crystal; case; method; remark; Arrhenius activation energy of the reaction from the adsorbed state at 250 °C [eV]; log10(ν / s⁻¹) of the reaction out of the adsorbed state at 250 °C; log10 of the first-order rate constant for reaction of the adsorbed species, in s⁻¹, at 250 °C; log10 kr (reverse reaction, kr in s⁻¹) at 250 °C; log10 of the reaction probability per surface collision at 250 °C
NH₂/OH/NH-terminated amorphous Si₂N₂O (1.7, 3.4 and 3.4 groups/nm², respectively); reaction O-H* + SnCl4 → O-SnCl3* + HCl, supercell area 1.18 nm², p_gas = 10 Pa; transition-state theory on r2SCAN+rVV10; "this method missed its lab check on sticking probabilities; its edge-sharing tetrahedra may be unusually reactive; one patch of a glass that a learned potential made; the slab has a lower form; with estimated vibrations"; 0.86; 12.5; 4.2; 11.7; -2.1